Relaxed structures from a DFT study of Cl substituting for Si at the coincidence interface of tetragonal MoSi2(110) with bcc Ta(110)

They can include metastable forms and reference structures, such as a clean host or a free molecule. Learned potentials proposed many of the starting structures, and made any amorphous part.

A periodic cell (ClMo36Si71Ta56), relaxed in r2SCAN with the first 32 atoms held:
164
Lattice="-4.5389 7.8367 0 -9.0132 -7.8367 0 0 0 23.0665" pbc="T T T"
Ta -7.262 -4.161 19.727
Ta -6.916 -1.426 19.727
Ta -9.531 -0.243 19.727
Ta -9.186 2.493 19.727
Ta -10.165 -5.786 19.816
Ta -9.807 -2.971 19.803
Ta -4.37 -2.616 19.803
Ta -12.435 -1.868 19.816
Ta -1.448 -0.834 19.837
Ta -4.012 0.199 19.816
Ta -12.077 0.948 19.803
Ta -6.64 1.302 19.803
Ta -3.717 3.084 19.837
Ta -6.282 4.118 19.816
Si -9.293 -4.247 22.044
Si -4.885 -1.34 22.044
Si -11.562 -0.328 22.044
Si -7.155 2.578 22.044
Si -7.066 -5.446 22.104
Si -4.842 -4.059 22.104
Mo -7.089 -2.794 22.148
Si -9.336 -1.528 22.104
Si -7.111 -0.141 22.104
Si -2.608 -0.109 22.122
Mo -9.358 1.125 22.148
Si -2.557 2.359 22.122
Si -4.878 3.809 22.122
Si -4.826 6.277 22.122
Mo -9.31 -6.772 22.207
Mo -11.579 -2.854 22.207
Mo -4.868 1.185 22.207
Mo -7.137 5.104 22.207
Si -8.206 -6.079 1.317
Mo -10.463 -4.771 1.32
Mo -5.958 -4.753 1.289
Si -8.211 -3.466 1.291
Si -10.476 -2.16 1.317
Si -5.975 -2.124 1.293
Mo -12.731 -0.852 1.32
Mo -8.227 -0.836 1.289
Mo -3.722 -0.818 1.319
Si -10.479 0.453 1.293
Si -5.978 0.49 1.316
Si -1.454 0.473 1.326
Si -8.244 1.795 1.295
Si -3.718 1.775 1.329
Mo -5.992 3.1 1.321
Si -8.247 4.408 1.316
Si -3.724 4.391 1.327
Si -5.986 5.693 1.329
Mo -9.338 -6.714 3.578
Si -7.073 -5.4 3.571
Si -9.356 -4.107 3.571
Si -4.847 -4.11 3.572
Mo -11.609 -2.796 3.577
Mo -7.097 -2.796 3.564
Si -9.342 -1.481 3.572
Si -4.834 -1.483 3.569
Si -11.625 -0.189 3.572
Si -7.117 -0.19 3.572
Si -2.596 -0.189 3.566
Mo -9.364 1.123 3.566
Mo -4.851 1.123 3.579
Si -7.104 2.434 3.574
Si -2.582 2.435 3.573
Si -4.869 3.727 3.575
Mo -7.121 5.043 3.578
Si -4.848 6.354 3.574
Si -8.224 -6.068 5.837
Mo -10.484 -4.762 5.82
Mo -5.955 -4.765 5.831
Si -8.213 -3.444 5.848
Si -5.993 -2.153 5.815
Si -10.495 -2.149 5.833
Mo -12.747 -0.837 5.829
Mo -8.238 -0.826 5.833
Mo -3.721 -0.838 5.824
Si -10.478 0.478 5.842
Si -5.979 0.475 5.847
Si -1.448 0.476 5.835
Si -8.257 1.765 5.845
Si -3.738 1.766 5.837
Mo -5.992 3.081 5.835
Si -8.244 4.389 5.843
Si -3.718 4.393 5.832
Si -6.005 5.687 5.83
Mo -7.148 -2.826 8.029
Si -4.854 -1.463 8.013
Mo -9.336 -6.739 8.092
Si -7.086 -5.415 8.118
Si -9.363 -4.13 8.071
Si -4.869 -4.065 8.132
Mo -11.612 -2.81 8.081
Si -9.359 -1.509 8.104
Si -11.616 -0.198 8.094
Si -2.593 -0.184 8.097
Mo -9.37 1.133 8.137
Mo -4.865 1.137 8.099
Si -7.119 2.438 8.102
Si -2.599 2.427 8.08
Si -4.854 3.737 8.081
Mo -7.136 5.061 8.095
Si -4.863 6.348 8.079
Si -7.1 -0.206 8.154
Mo -10.461 -4.818 10.268
Si -8.286 -3.504 10.302
Mo -12.723 -0.886 10.272
Mo -8.258 -0.843 10.312
Mo -3.746 -0.805 10.276
Mo -5.974 3.141 10.26
Si -8.165 -6.199 10.428
Mo -5.962 -4.704 10.36
Si -10.449 -2.28 10.433
Si -10.473 0.429 10.373
Si -1.439 0.398 10.366
Si -8.272 1.82 10.404
Si -3.747 1.829 10.368
Si -3.687 4.311 10.365
Si -8.132 4.46 10.401
Si -5.995 5.775 10.361
Si -6.04 0.693 10.495
Cl -5.854 -2.106 10.761
Ta -2.577 1.129 12.649
Ta -4.834 5.06 12.649
Ta -9.014 -7.738 12.668
Ta -8.644 -4.94 12.685
Ta -11.286 -3.82 12.676
Ta -2.839 -1.751 12.699
Ta -10.934 -1.004 12.678
Ta -5.123 2.216 12.696
Ta -7.776 3.265 12.708
Ta -8.438 -2.223 12.777
Ta -5.39 -0.597 12.765
Ta -7.968 0.503 12.768
Ta -10.609 1.717 12.752
Ta -5.792 -3.395 12.915
Ta -10.144 -5.859 15.054
Ta -7.254 -4.206 15.118
Ta -9.838 -3.056 15.099
Ta -4.309 -2.526 15.139
Ta -12.419 -1.934 15.062
Ta -6.9 -1.393 15.105
Ta -1.429 -0.826 15.098
Ta -9.513 -0.276 15.091
Ta -3.992 0.292 15.079
Ta -12.094 0.855 15.1
Ta -6.581 1.398 15.103
Ta -9.174 2.514 15.102
Ta -3.7 3.101 15.097
Ta -6.27 4.199 15.069
Ta -9.019 -7.819 17.431
Ta -8.702 -5.02 17.392
Ta -11.29 -3.898 17.429
Ta -5.781 -3.352 17.415
Ta -8.393 -2.231 17.402
Ta -2.871 -1.686 17.438
Ta -10.973 -1.098 17.392
Ta -5.456 -0.562 17.401
Ta -8.04 0.561 17.394
Ta -2.574 1.128 17.403
Ta -10.653 1.68 17.4
Ta -5.141 2.242 17.433
Ta -7.735 3.347 17.395
Ta -4.842 5.05 17.408

A periodic cell (ClMo36Si71Ta56), relaxed in r2SCAN with the first 32 atoms held:
164
Lattice="-4.5389 7.8367 0 -9.0132 -7.8367 0 0 0 23.0665" pbc="T T T"
Ta -7.262 -4.161 19.727
Ta -6.916 -1.426 19.727
Ta -9.531 -0.243 19.727
Ta -9.186 2.493 19.727
Ta -10.165 -5.786 19.816
Ta -9.807 -2.971 19.803
Ta -4.37 -2.616 19.803
Ta -12.435 -1.868 19.816
Ta -1.448 -0.834 19.837
Ta -4.012 0.199 19.816
Ta -12.077 0.948 19.803
Ta -6.64 1.302 19.803
Ta -3.717 3.084 19.837
Ta -6.282 4.118 19.816
Si -9.293 -4.247 22.044
Si -4.885 -1.34 22.044
Si -11.562 -0.328 22.044
Si -7.155 2.578 22.044
Si -7.066 -5.446 22.104
Si -4.842 -4.059 22.104
Mo -7.089 -2.794 22.148
Si -9.336 -1.528 22.104
Si -7.111 -0.141 22.104
Si -2.608 -0.109 22.122
Mo -9.358 1.125 22.148
Si -2.557 2.359 22.122
Si -4.878 3.809 22.122
Si -4.826 6.277 22.122
Mo -9.31 -6.772 22.207
Mo -11.579 -2.854 22.207
Mo -4.868 1.185 22.207
Mo -7.137 5.104 22.207
Si -8.205 -6.08 1.316
Mo -10.46 -4.771 1.32
Mo -5.956 -4.754 1.291
Si -8.208 -3.466 1.292
Si -10.476 -2.162 1.315
Si -5.973 -2.125 1.293
Mo -12.73 -0.853 1.322
Mo -8.226 -0.836 1.29
Mo -3.721 -0.819 1.321
Si -10.478 0.453 1.294
Si -5.977 0.49 1.315
Si -1.453 0.472 1.328
Si -8.243 1.794 1.294
Si -3.715 1.775 1.326
Mo -5.99 3.099 1.322
Si -8.245 4.407 1.317
Si -3.723 4.391 1.328
Si -5.985 5.692 1.329
Mo -9.335 -6.715 3.579
Si -7.069 -5.402 3.571
Si -9.352 -4.109 3.568
Si -4.844 -4.111 3.574
Mo -11.606 -2.797 3.579
Mo -7.094 -2.797 3.569
Si -9.343 -1.484 3.561
Si -4.831 -1.485 3.572
Si -11.624 -0.19 3.574
Si -7.115 -0.192 3.567
Si -2.595 -0.192 3.575
Mo -9.363 1.121 3.571
Mo -4.848 1.123 3.575
Si -7.102 2.434 3.574
Si -2.577 2.435 3.571
Si -4.866 3.727 3.578
Mo -7.119 5.04 3.578
Si -4.847 6.353 3.576
Si -8.222 -6.071 5.838
Mo -10.467 -4.754 5.821
Mo -5.956 -4.759 5.846
Si -8.207 -3.444 5.831
Si -5.976 -2.154 5.837
Si -10.491 -2.15 5.836
Mo -3.711 -0.852 5.824
Mo -12.741 -0.838 5.833
Mo -8.228 -0.837 5.834
Si -10.475 0.474 5.842
Si -5.962 0.478 5.816
Si -1.444 0.473 5.834
Si -8.248 1.771 5.848
Si -3.729 1.768 5.838
Mo -5.994 3.089 5.83
Si -8.233 4.392 5.844
Si -3.714 4.394 5.835
Si -6.004 5.683 5.842
Si -7.117 -0.176 8.031
Mo -4.811 1.156 8.005
Mo -9.33 -6.74 8.092
Si -7.087 -5.431 8.116
Si -9.347 -4.123 8.081
Si -4.843 -4.09 8.124
Mo -11.601 -2.807 8.089
Mo -7.101 -2.803 8.112
Si -9.349 -1.512 8.124
Si -4.857 -1.452 8.099
Si -11.62 -0.206 8.098
Si -2.595 -0.182 8.085
Mo -9.366 1.12 8.139
Si -7.097 2.413 8.13
Si -2.581 2.432 8.061
Si -4.853 3.729 8.085
Mo -7.135 5.053 8.118
Si -4.868 6.342 8.088
Mo -10.448 -4.805 10.261
Mo -6.001 -4.756 10.331
Mo -12.736 -0.902 10.277
Mo -8.228 -0.841 10.328
Mo -3.778 -0.77 10.288
Si -3.674 1.881 10.32
Mo -5.999 3.096 10.274
Si -8.18 -6.212 10.439
Si -8.235 -3.483 10.364
Si -10.433 -2.28 10.436
Si -5.999 -2.212 10.373
Si -10.498 0.414 10.385
Si -1.435 0.395 10.365
Si -8.381 1.869 10.438
Si -3.704 4.32 10.365
Si -8.293 4.522 10.448
Si -6.035 5.742 10.372
Cl -6.026 0.57 10.763
Ta -4.851 5.067 12.647
Ta -9.029 -7.741 12.672
Ta -8.665 -4.928 12.678
Ta -11.295 -3.819 12.667
Ta -2.89 -1.738 12.691
Ta -10.933 -1.016 12.69
Ta -2.582 1.136 12.651
Ta -5.102 2.254 12.735
Ta -7.759 3.263 12.703
Ta -5.764 -3.374 12.804
Ta -8.378 -2.203 12.76
Ta -5.455 -0.643 12.806
Ta -8.099 0.527 12.808
Ta -10.66 1.718 12.755
Ta -10.155 -5.854 15.058
Ta -7.254 -4.191 15.094
Ta -9.837 -3.056 15.096
Ta -4.324 -2.524 15.122
Ta -12.424 -1.93 15.064
Ta -6.915 -1.4 15.119
Ta -1.443 -0.826 15.099
Ta -9.534 -0.269 15.103
Ta -4.006 0.282 15.086
Ta -12.114 0.862 15.1
Ta -6.601 1.397 15.109
Ta -9.187 2.521 15.101
Ta -3.709 3.103 15.097
Ta -6.274 4.201 15.067
Ta -9.024 -7.815 17.431
Ta -8.709 -5.014 17.389
Ta -5.779 -3.353 17.407
Ta -8.392 -2.232 17.403
Ta -2.875 -1.686 17.436
Ta -10.976 -1.098 17.391
Ta -5.464 -0.566 17.403
Ta -8.051 0.567 17.4
Ta -2.581 1.123 17.404
Ta -10.665 1.686 17.399
Ta -5.151 2.24 17.432
Ta -7.74 3.351 17.395
Ta -2.283 3.937 17.427
Ta -4.848 5.05 17.407

A periodic cell (ClMo36Si71Ta56), relaxed in r2SCAN with the first 32 atoms held:
164
Lattice="-4.5389 7.8367 0 -9.0132 -7.8367 0 0 0 23.0665" pbc="T T T"
Ta -7.262 -4.161 19.727
Ta -6.916 -1.426 19.727
Ta -9.531 -0.243 19.727
Ta -9.186 2.493 19.727
Ta -10.165 -5.786 19.816
Ta -9.807 -2.971 19.803
Ta -4.37 -2.616 19.803
Ta -12.435 -1.868 19.816
Ta -1.448 -0.834 19.837
Ta -4.012 0.199 19.816
Ta -12.077 0.948 19.803
Ta -6.64 1.302 19.803
Ta -3.717 3.084 19.837
Ta -6.282 4.118 19.816
Si -9.293 -4.247 22.044
Si -4.885 -1.34 22.044
Si -11.562 -0.328 22.044
Si -7.155 2.578 22.044
Si -7.066 -5.446 22.104
Si -4.842 -4.059 22.104
Mo -7.089 -2.794 22.148
Si -9.336 -1.528 22.104
Si -7.111 -0.141 22.104
Si -2.608 -0.109 22.122
Mo -9.358 1.125 22.148
Si -2.557 2.359 22.122
Si -4.878 3.809 22.122
Si -4.826 6.277 22.122
Mo -9.31 -6.772 22.207
Mo -11.579 -2.854 22.207
Mo -4.868 1.185 22.207
Mo -7.137 5.104 22.207
Si -8.203 -6.075 1.314
Mo -10.459 -4.768 1.323
Mo -5.954 -4.75 1.29
Si -8.207 -3.462 1.294
Si -10.474 -2.158 1.317
Si -5.973 -2.121 1.292
Mo -12.729 -0.849 1.322
Mo -8.224 -0.833 1.291
Mo -3.72 -0.815 1.321
Si -10.476 0.456 1.295
Si -5.976 0.494 1.317
Si -1.451 0.476 1.328
Si -8.241 1.797 1.294
Si -3.715 1.778 1.328
Mo -5.989 3.103 1.323
Si -8.244 4.411 1.317
Si -3.721 4.394 1.329
Si -5.984 5.696 1.328
Mo -9.331 -6.708 3.577
Si -7.068 -5.394 3.571
Si -9.351 -4.101 3.574
Si -4.842 -4.103 3.571
Mo -11.603 -2.79 3.578
Mo -7.09 -2.79 3.572
Si -9.338 -1.477 3.573
Si -4.833 -1.479 3.563
Si -11.62 -0.184 3.574
Si -7.114 -0.186 3.573
Si -2.594 -0.185 3.571
Mo -9.359 1.128 3.572
Mo -4.849 1.128 3.581
Si -7.098 2.441 3.573
Si -2.575 2.443 3.575
Si -4.863 3.734 3.577
Mo -7.118 5.048 3.579
Si -4.843 6.359 3.576
Mo -10.476 -4.737 5.826
Mo -5.95 -4.744 5.837
Si -8.202 -3.433 5.842
Si -10.488 -2.142 5.843
Si -5.979 -2.143 5.844
Mo -12.734 -0.841 5.829
Mo -8.225 -0.83 5.846
Mo -3.713 -0.827 5.824
Si -10.472 0.483 5.84
Si -5.966 0.482 5.838
Si -1.432 0.489 5.812
Si -8.249 1.774 5.841
Si -3.727 1.781 5.836
Mo -5.982 3.092 5.837
Si -8.234 4.404 5.835
Si -3.707 4.405 5.838
Si -5.993 5.695 5.84
Si -8.214 -6.058 5.851
Mo -9.289 -6.695 8.015
Si -2.595 -0.171 7.992
Si -7.065 -5.409 8.107
Si -9.338 -4.118 8.094
Si -4.835 -4.075 8.113
Mo -11.598 -2.806 8.109
Mo -7.086 -2.781 8.134
Si -9.346 -1.504 8.124
Si -4.841 -1.453 8.117
Si -11.613 -0.191 8.102
Si -7.11 -0.161 8.125
Mo -9.358 1.125 8.128
Mo -4.861 1.148 8.09
Si -2.577 2.419 8.088
Si -7.118 2.452 8.096
Si -4.852 3.744 8.082
Mo -7.126 5.075 8.098
Si -4.866 6.381 8.099
Mo -10.463 -4.841 10.274
Mo -5.942 -4.74 10.335
Mo -12.766 -0.867 10.279
Mo -8.23 -0.844 10.342
Mo -3.698 -0.75 10.279
Mo -6.011 3.118 10.262
Si -8.066 -6.154 10.418
Si -8.208 -3.492 10.39
Si -10.445 -2.303 10.443
Si -5.963 -2.088 10.399
Si -10.469 0.42 10.389
Si -6.023 0.6 10.446
Si -8.251 1.812 10.386
Si -3.825 1.908 10.361
Si -3.699 4.336 10.36
Si -6.023 5.616 10.36
Si -8.302 4.549 10.457
Cl -1.456 0.38 10.642
Ta -4.851 5.045 12.647
Ta -8.66 -4.952 12.696
Ta -11.295 -3.854 12.679
Ta -2.898 -1.796 12.713
Ta -10.925 -1.028 12.686
Ta -5.494 -0.666 12.695
Ta -2.595 1.131 12.683
Ta -5.178 2.145 12.698
Ta -7.783 3.259 12.688
Ta -8.963 -7.762 12.758
Ta -5.783 -3.389 12.774
Ta -8.397 -2.22 12.766
Ta -8.042 0.525 12.763
Ta -10.647 1.704 12.768
Ta -7.256 -4.198 15.101
Ta -9.839 -3.071 15.106
Ta -4.338 -2.534 15.114
Ta -6.918 -1.406 15.098
Ta -1.441 -0.842 15.1
Ta -9.518 -0.282 15.099
Ta -4.019 0.272 15.07
Ta -12.099 0.85 15.113
Ta -6.61 1.386 15.108
Ta -1.151 1.967 15.07
Ta -9.189 2.515 15.101
Ta -3.721 3.075 15.089
Ta -6.286 4.19 15.064
Ta -3.408 5.886 15.06
Ta -8.715 -5.02 17.393
Ta -5.783 -3.356 17.402
Ta -8.393 -2.236 17.402
Ta -2.876 -1.686 17.429
Ta -10.976 -1.107 17.393
Ta -5.466 -0.569 17.395
Ta -0.014 0.012 17.431
Ta -8.052 0.561 17.399
Ta -2.584 1.124 17.406
Ta -10.666 1.68 17.398
Ta -5.152 2.232 17.429
Ta -7.739 3.348 17.391
Ta -2.286 3.932 17.427
Ta -4.849 5.039 17.404

A periodic cell (ClMo36Si71Ta56), relaxed in r2SCAN with the first 32 atoms held:
164
Lattice="-4.5389 7.8367 0 -9.0132 -7.8367 0 0 0 23.0665" pbc="T T T"
Ta -7.262 -4.161 19.727
Ta -6.916 -1.426 19.727
Ta -9.531 -0.243 19.727
Ta -9.186 2.493 19.727
Ta -10.165 -5.786 19.816
Ta -9.807 -2.971 19.803
Ta -4.37 -2.616 19.803
Ta -12.435 -1.868 19.816
Ta -1.448 -0.834 19.837
Ta -4.012 0.199 19.816
Ta -12.077 0.948 19.803
Ta -6.64 1.302 19.803
Ta -3.717 3.084 19.837
Ta -6.282 4.118 19.816
Si -9.293 -4.247 22.044
Si -4.885 -1.34 22.044
Si -11.562 -0.328 22.044
Si -7.155 2.578 22.044
Si -7.066 -5.446 22.104
Si -4.842 -4.059 22.104
Mo -7.089 -2.794 22.148
Si -9.336 -1.528 22.104
Si -7.111 -0.141 22.104
Si -2.608 -0.109 22.122
Mo -9.358 1.125 22.148
Si -2.557 2.359 22.122
Si -4.878 3.809 22.122
Si -4.826 6.277 22.122
Mo -9.31 -6.772 22.207
Mo -11.579 -2.854 22.207
Mo -4.868 1.185 22.207
Mo -7.137 5.104 22.207
Si -8.207 -6.079 1.316
Mo -10.463 -4.771 1.324
Mo -5.959 -4.754 1.293
Si -8.212 -3.465 1.292
Si -10.477 -2.161 1.317
Si -5.976 -2.123 1.292
Mo -12.732 -0.852 1.324
Mo -8.228 -0.835 1.293
Mo -3.723 -0.817 1.323
Si -10.48 0.453 1.295
Si -5.979 0.491 1.317
Si -1.455 0.474 1.327
Si -8.245 1.795 1.294
Si -3.72 1.776 1.328
Mo -5.993 3.101 1.325
Si -8.247 4.41 1.313
Si -3.724 4.391 1.328
Si -5.984 5.696 1.319
Mo -9.344 -6.715 3.578
Si -7.077 -5.402 3.586
Si -9.359 -4.107 3.571
Si -4.855 -4.113 3.555
Mo -11.61 -2.797 3.584
Mo -7.099 -2.793 3.57
Si -9.345 -1.482 3.574
Si -4.839 -1.481 3.568
Si -11.629 -0.191 3.573
Si -7.124 -0.192 3.573
Si -2.599 -0.187 3.571
Mo -9.366 1.119 3.575
Mo -4.857 1.122 3.587
Si -7.108 2.431 3.577
Si -2.581 2.437 3.575
Si -4.869 3.728 3.575
Mo -7.122 5.046 3.572
Si -4.851 6.354 3.575
Si -8.222 4.406 5.746
Si -8.231 -6.072 5.83
Mo -10.48 -4.754 5.836
Mo -5.983 -4.765 5.814
Si -8.211 -3.445 5.84
Si -10.497 -2.152 5.843
Si -5.992 -2.145 5.829
Mo -12.755 -0.843 5.83
Mo -8.232 -0.846 5.849
Mo -3.728 -0.834 5.84
Si -10.488 0.465 5.839
Si -5.982 0.484 5.838
Si -1.451 0.476 5.833
Si -3.736 1.776 5.838
Mo -5.994 3.081 5.834
Si -3.724 4.395 5.839
Si -8.271 1.775 5.865
Si -6.01 5.684 5.86
Mo -9.343 -6.74 8.09
Si -7.14 -5.499 8.11
Si -9.353 -4.115 8.097
Mo -11.607 -2.823 8.095
Mo -7.053 -2.8 8.143
Si -9.369 -1.495 8.128
Si -4.87 -1.323 8.098
Si -11.627 -0.225 8.094
Si -7.128 -0.175 8.135
Si -2.582 -0.183 8.089
Mo -9.38 1.057 8.123
Mo -4.864 1.168 8.093
Si -7.067 2.381 8.106
Si -2.599 2.432 8.089
Si -4.877 3.758 8.094
Mo -7.156 5.067 8.101
Si -4.881 6.34 8.091
Cl -4.841 -3.966 8.222
Mo -10.459 -4.808 10.268
Mo -5.967 -4.735 10.289
Mo -12.736 -0.899 10.271
Mo -8.239 -0.839 10.341
Mo -3.738 -0.777 10.268
Mo -6.036 3.152 10.286
Si -8.165 -6.207 10.443
Si -8.235 -3.491 10.386
Si -10.443 -2.289 10.442
Si -10.498 0.413 10.374
Si -1.43 0.402 10.375
Si -8.288 1.812 10.447
Si -3.755 1.852 10.369
Si -3.703 4.312 10.378
Si -6.019 5.773 10.369
Si -6.007 -2.076 10.45
Si -6.032 0.627 10.477
Si -3.723 -3.224 10.654
Ta -9.009 -7.742 12.673
Ta -8.632 -4.932 12.681
Ta -11.276 -3.824 12.674
Ta -2.84 -1.718 12.726
Ta -10.918 -1.011 12.682
Ta -5.463 -0.663 12.708
Ta -2.566 1.148 12.652
Ta -10.597 1.706 12.742
Ta -5.127 2.173 12.689
Ta -4.839 5.053 12.661
Ta -5.755 -3.407 12.78
Ta -8.362 -2.209 12.758
Ta -7.995 0.512 12.788
Ta -7.729 3.253 12.755
Ta -10.138 -5.853 15.06
Ta -7.24 -4.196 15.093
Ta -9.823 -3.059 15.1
Ta -4.315 -2.526 15.119
Ta -12.411 -1.938 15.062
Ta -6.9 -1.4 15.102
Ta -1.426 -0.822 15.102
Ta -9.509 -0.279 15.095
Ta -3.993 0.282 15.073
Ta -12.088 0.859 15.095
Ta -6.582 1.39 15.116
Ta -9.17 2.516 15.109
Ta -3.695 3.09 15.096
Ta -6.26 4.199 15.083
Ta -9.017 -7.817 17.429
Ta -8.698 -5.016 17.389
Ta -11.286 -3.899 17.43
Ta -5.776 -3.352 17.401
Ta -8.387 -2.233 17.4
Ta -2.871 -1.68 17.436
Ta -10.969 -1.1 17.389
Ta -5.461 -0.566 17.395
Ta -8.044 0.564 17.404
Ta -2.57 1.131 17.405
Ta -10.656 1.685 17.399
Ta -5.138 2.236 17.433
Ta -7.73 3.351 17.4
Ta -4.84 5.046 17.407

A periodic cell (ClMo36Si71Ta56), relaxed in r2SCAN with the first 32 atoms held:
164
Lattice="-4.5389 7.8367 0 -9.0132 -7.8367 0 0 0 23.0665" pbc="T T T"
Ta -7.262 -4.161 19.727
Ta -6.916 -1.426 19.727
Ta -9.531 -0.243 19.727
Ta -9.186 2.493 19.727
Ta -10.165 -5.786 19.816
Ta -9.807 -2.971 19.803
Ta -4.37 -2.616 19.803
Ta -12.435 -1.868 19.816
Ta -1.448 -0.834 19.837
Ta -4.012 0.199 19.816
Ta -12.077 0.948 19.803
Ta -6.64 1.302 19.803
Ta -3.717 3.084 19.837
Ta -6.282 4.118 19.816
Si -9.293 -4.247 22.044
Si -4.885 -1.34 22.044
Si -11.562 -0.328 22.044
Si -7.155 2.578 22.044
Si -7.066 -5.446 22.104
Si -4.842 -4.059 22.104
Mo -7.089 -2.794 22.148
Si -9.336 -1.528 22.104
Si -7.111 -0.141 22.104
Si -2.608 -0.109 22.122
Mo -9.358 1.125 22.148
Si -2.557 2.359 22.122
Si -4.878 3.809 22.122
Si -4.826 6.277 22.122
Mo -9.31 -6.772 22.207
Mo -11.579 -2.854 22.207
Mo -4.868 1.185 22.207
Mo -7.137 5.104 22.207
Si -8.206 -6.079 1.315
Mo -10.462 -4.771 1.327
Mo -5.957 -4.752 1.294
Si -8.213 -3.466 1.28
Si -10.477 -2.16 1.316
Si -5.974 -2.122 1.289
Mo -12.73 -0.851 1.326
Mo -8.227 -0.834 1.294
Mo -3.72 -0.815 1.328
Si -10.477 0.455 1.291
Si -5.976 0.493 1.313
Si -1.452 0.474 1.327
Si -8.244 1.796 1.292
Si -3.717 1.778 1.326
Mo -5.992 3.103 1.329
Si -8.245 4.411 1.314
Si -3.722 4.392 1.327
Si -5.985 5.696 1.327
Mo -9.333 -6.71 3.582
Si -7.072 -5.398 3.567
Si -9.355 -4.106 3.574
Si -4.843 -4.108 3.569
Mo -11.605 -2.793 3.585
Mo -7.098 -2.794 3.562
Si -9.343 -1.48 3.567
Si -4.825 -1.476 3.555
Si -11.623 -0.187 3.571
Si -7.116 -0.185 3.566
Si -2.594 -0.186 3.586
Mo -9.36 1.127 3.58
Mo -4.85 1.128 3.584
Si -7.098 2.441 3.573
Si -2.576 2.44 3.575
Si -4.865 3.732 3.577
Mo -7.118 5.046 3.586
Si -4.845 6.357 3.573
Si -6.009 -2.163 5.73
Si -8.218 -6.063 5.839
Mo -10.473 -4.75 5.836
Mo -5.957 -4.746 5.848
Si -10.492 -2.145 5.839
Mo -12.738 -0.835 5.832
Mo -8.225 -0.832 5.848
Mo -3.714 -0.827 5.829
Si -10.482 0.479 5.841
Si -5.975 0.493 5.829
Si -1.438 0.485 5.828
Si -8.254 1.775 5.839
Si -3.731 1.772 5.84
Mo -5.985 3.084 5.842
Si -8.233 4.397 5.841
Si -3.712 4.395 5.84
Si -5.998 5.69 5.84
Si -8.207 -3.437 5.862
Mo -9.318 -6.724 8.09
Si -7.089 -5.405 8.129
Si -4.826 -4.187 8.132
Si -9.335 -4.114 8.099
Mo -11.596 -2.816 8.09
Mo -7.084 -2.779 8.137
Si -9.351 -1.521 8.12
Si -11.616 -0.202 8.1
Si -7.209 -0.087 8.123
Si -2.485 -0.145 8.09
Mo -9.384 1.126 8.126
Mo -4.874 1.121 8.098
Si -2.597 2.436 8.09
Si -7.109 2.459 8.11
Si -4.86 3.748 8.095
Mo -7.126 5.061 8.09
Si -4.845 6.341 8.085
Cl -4.883 -1.429 8.165
Mo -3.739 -0.792 10.221
Mo -10.46 -4.813 10.264
Mo -12.725 -0.896 10.271
Mo -8.233 -0.834 10.322
Mo -6.006 3.139 10.27
Si -8.172 -6.212 10.45
Mo -5.976 -4.748 10.353
Si -8.245 -3.504 10.357
Si -10.441 -2.292 10.442
Si -10.496 0.425 10.383
Si -1.432 0.393 10.383
Si -8.268 1.817 10.419
Si -3.751 1.85 10.382
Si -3.697 4.313 10.373
Si -6.015 5.76 10.373
Si -6.035 0.639 10.511
Si -8.308 4.54 10.498
Si -6.085 -2.149 10.604
Ta -2.59 1.124 12.645
Ta -9.018 -7.751 12.671
Ta -8.648 -4.942 12.691
Ta -11.28 -3.83 12.671
Ta -8.328 -2.225 12.746
Ta -2.878 -1.747 12.671
Ta -10.907 -1.022 12.683
Ta -5.467 -0.643 12.725
Ta -5.139 2.192 12.689
Ta -7.746 3.252 12.707
Ta -4.845 5.057 12.655
Ta -8.021 0.517 12.786
Ta -10.637 1.697 12.764
Ta -5.724 -3.419 12.854
Ta -10.149 -5.864 15.059
Ta -7.249 -4.203 15.113
Ta -9.826 -3.065 15.093
Ta -4.31 -2.524 15.129
Ta -12.415 -1.942 15.058
Ta -6.901 -1.402 15.111
Ta -1.436 -0.837 15.087
Ta -9.513 -0.285 15.097
Ta -4.001 0.282 15.069
Ta -12.099 0.849 15.101
Ta -6.589 1.39 15.114
Ta -9.173 2.511 15.111
Ta -3.702 3.091 15.095
Ta -6.265 4.193 15.072
Ta -8.704 -5.022 17.392
Ta -11.29 -3.902 17.429
Ta -5.777 -3.357 17.409
Ta -8.39 -2.236 17.4
Ta -2.87 -1.684 17.434
Ta -10.972 -1.103 17.387
Ta -5.462 -0.568 17.398
Ta -0.008 0.016 17.427
Ta -8.047 0.563 17.4
Ta -2.573 1.126 17.401
Ta -10.661 1.681 17.405
Ta -5.141 2.235 17.434
Ta -7.73 3.348 17.399
Ta -4.841 5.044 17.404
